Compound & Symmetry & Theory & Result \\
\hline
orthorhombic SrCaZnP₂ & Cmc2₁, No. 36 & r2SCAN & electrons per atom (filled shells, Zn 3d) 10; band centre from the valence band top (filled shells, Zn 3d) -7.38 eV; electrons per atom (filled shells, P 3p) 4.9; band centre from the valence band top (filled shells, P 3p) -2.01 eV \\
cubic Ti₂MnFe & Fm-3m, No. 225 & r2SCAN & electrons per atom (filled shells, Ti 3d) 3.0; band centre from the Fermi level (filled shells, Ti 3d) -1.79 eV; electrons per atom (filled shells, Mn 3d) 5.8; band centre from the Fermi level (filled shells, Mn 3d) -2.22 eV; electrons per atom (filled shells, Fe 3d) 6.8; band centre from the Fermi level (filled shells, Fe 3d) -2.24 eV \\
triclinic Ca₆Al₃Si₈N₁₈ & P1, No. 1 & r2SCAN & electrons per atom (filled shells, Al 3p) 0.9; band centre from the valence band top (filled shells, Al 3p) -3.83 eV; electrons per atom (filled shells, Si 3p) 1.2; band centre from the valence band top (filled shells, Si 3p) -4.74 eV; electrons per atom (filled shells, N 2p) 4.6; band centre from the valence band top (filled shells, N 2p) -2.93 eV \\
monoclinic Mg₈In₂Bi & C2/m, No. 12 & r2SCAN & electrons per atom (filled shells, Bi 6p) 4.5; band centre from the Fermi level (filled shells, Bi 6p) -3.32 eV \\
triclinic Fr₂Li₂CoO₄ & P-1, No. 2 & r2SCAN+U & electrons per atom (filled shells, Co 3d) 6.7; band centre from the valence band top (filled shells, Co 3d) -4.79 eV; electrons per atom (filled shells, O 2p) 5.2; band centre from the valence band top (filled shells, O 2p) -1.69 eV \\
orthorhombic Ca₅Ag₂Au₂ & Cmce, No. 64 & r2SCAN & electrons per atom (filled shells, Ag 4d) 9.9; band centre from the Fermi level (filled shells, Ag 4d) -5.09 eV; electrons per atom (filled shells, Au 5d) 9.9; band centre from the Fermi level (filled shells, Au 5d) -4.89 eV \\
monoclinic GdAl₃(BO₃)₄ (GdAB) & C2, No. 5 & r2SCAN & electrons per atom (filled shells, Gd 5d) 1.1; band centre from the valence band top (filled shells, Gd 5d) -3.06 eV; electrons per atom (filled shells, Gd 4f) 7.1; band centre from the valence band top (filled shells, Gd 4f) -2.58 eV; electrons per atom (filled shells, Al 3p) 0.7; band centre from the valence band top (filled shells, Al 3p) -4.53 eV \\
monoclinic Sr₂PdGaN & P2₁/m, No. 11 & r2SCAN & electrons per atom (filled shells, Pd 4d) 9.5; band centre from the Fermi level (filled shells, Pd 4d) -3.06 eV; electrons per atom (filled shells, Ga 4s) 1.3; band centre from the Fermi level (filled shells, Ga 4s) -6.34 eV; electrons per atom (filled shells, Ga 4p) 2.0; band centre from the Fermi level (filled shells, Ga 4p) -2.74 eV \\
monoclinic Hg₂PdF₈ & C2/m, No. 12 & r2SCAN & electrons per atom (filled shells, Hg 5d) 9.9; band centre from the valence band top (filled shells, Hg 5d) -3.64 eV; electrons per atom (filled shells, Pd 4d) 7.5; band centre from the valence band top (filled shells, Pd 4d) -3.36 eV; electrons per atom (filled shells, F 2p) 5.6; band centre from the valence band top (filled shells, F 2p) -2.66 eV \\
rhombohedral Rb₂Na₂HgAs₂ & R-3m, No. 166 & r2SCAN+rVV10 & electrons per atom (filled shells, Rb 4p) 6.0; band centre from the valence band top (filled shells, Rb 4p) -11.83 eV; electrons per atom (filled shells, Hg 5d) 9.9; band centre from the valence band top (filled shells, Hg 5d) -7.01 eV; electrons per atom (filled shells, As 4s) 1.8; band centre from the valence band top (filled shells, As 4s) -9.47 eV \\
tetragonal YCu₄In₆ & I-42m, No. 121 & r2SCAN & electrons per atom (filled shells, In 5p) 2.2; band centre from the Fermi level (filled shells, In 5p) -3.51 eV \\
K4Ge9O20 & I41/a & r2SCAN & electrons per atom (filled shells, K 3p) 6.0; band centre from the valence band top (filled shells, K 3p) -10.65 eV; electrons per atom (filled shells, Ge 4s) 0.6; band centre from the valence band top (filled shells, Ge 4s) -7.13 eV; electrons per atom (filled shells, Ge 4p) 1.0; band centre from the valence band top (filled shells, Ge 4p) -3.90 eV \\